Simulation summary

According to PBE+D3, Al3As2Sb (I-4m2) has an average electron effective mass of 0.12 mₑ.
According to GGA-PBEsol, SiGe (I-4m2) (+2% uniaxial strain along [110]) has an average volume per atom of 21.5 Å³/atom.
According to PET-OMat-S (machine-learned potential), Ni3IrRu4 (Fmm2) has an average volume per atom of 12.9 Å³/atom.
At the GGA-PBE level, CuAu-I-type NiMn shows a net magnetic moment μ of 0.00 Bohr magnetons per atom.
According to PBE+D3, HgCdS2 (P-4m2) has a wavenumber of the lowest-lying optical phonon at the Brillouin zone centre (negative if imaginary) of 30.40 1/cm.
At the WC level, a sheet of TaMoS4 (+1.6% biaxial strain in its plane) shows a work function φ of 6.10 eV.
At the SevenNet-0 (machine-learned potential) level, KLiNb2O6 (R3m) shows an average volume per atom of 16.8 Å³/atom.
According to PBE+D3(BJ), Al2AsN (P4/mmm) (-4.5% uniaxial strain along [100], other dimensions held) has a wavenumber of the lowest-lying optical phonon at the Brillouin zone centre (negative if imaginary) of -324.7 1/cm.
According to HSE06@PBE, zincblende ZnSe (+2% biaxial strain in the (001) plane, other dimensions held) has a computed smallest valence-to-conduction band gap at the same k-point of 2.129 eV. As measured, unstrained ZnSe (F-43m) has a band gap of 2.8 eV (0 K).
At the GGA-PBEsol level, orthorhombic ZnSb (Pbca) (+2% uniaxial strain along [100]) shows a wavenumber of the lowest-lying optical phonon at the Brillouin zone centre (negative if imaginary) of 33.09 1/cm.
At the GGA-PBE level, CsCl-type CoSi (Pm-3m) shows a net magnetic moment μ of 0.32 Bohr magnetons per atom.
According to WC, GeSb2Te4 (I-4m2) (remark: doubtful: it includes the strain energy of another functional's geometry) has a ΔHf of 0.01 eV/atom. In the lab, GeSb2Te4 (layered tetradymite-like, R-3m) shows a formation enthalpy of -79.14 kJ/mol (298 K, silver-saturated, extrapolated from 455-505 K, EMF of galvanic cells).